{"formula": "Mn2Mo3C", "sg": "R3", "xc": "PBEsol", "maximum atomic magnetic moment μ_max [Bohr magnetons]": 2.15, "μ_0M_s [T]": 0.08, "magnitude of the spin polarisation P at the Fermi energy [%]": 11, "E(lowest non-FM order) − E(FM) [meV per magnetic atom]": -61}
{"formula": "LiNb2VRh4Sb3Te", "sg": "P-42m", "xc": "r²SCAN", "maximum atomic magnetic moment μ_max [Bohr magnetons]": 1.60, "μ_0M_s [T]": 0.05, "magnitude of the spin polarisation P at the Fermi energy [%]": 100, "E(lowest non-FM order) − E(FM) [meV per magnetic atom]": 9}